DFT results

With PBEsol, we obtain for the (110) facet of TaPtCuZn (F4̄3m) (17.4 Å slab) a surface energy of 2.10 J m-2. Calculations on the (100) surface of W3Mo (I4/mmm) (11.1 Å film) with r2SCAN yield a surface energy of 3.43 J m-2. Calculations on the (110) facet of Ir₃Rh₅ (P4/mmm) (3.8 Å slab) with PBEsol yield a surface energy of 3.04 J m-2. Calculations on the (100) facet of Hf₂WGa₂ (P4/mbm) (13.8 Å slab) with LDA (remark: doubtful: it includes the strain energy of another functional's geometry) yield a surface energy of 2.79 J m-2. With EAM (force field), we obtain for the (110) facet of Ag₃Al₅ (P4/mmm) (8.1 Å slab) a surface energy of 0.96 J m-2. Calculations on the (110) facet of Ru₂RhNi₂Al₅ (P4mm) (6.3 Å slab) with HSE06 (remark: doubtful: it includes the strain energy of another functional's geometry) yield a surface energy of 2.13 J m-2. With r2SCAN, we obtain for the (110) surface of Sr2MgZn (P4/mmm) (5.5 Å film) a surface energy of 0.50 J m-2. Calculations on the (112̄0) facet of La₂Zr₃Zn₂ (R3m) (12.7 Å slab) with r2SCAN+SOC (remark: doubtful: it includes the strain energy of another functional's geometry) yield a surface energy of 1.22 J m-2.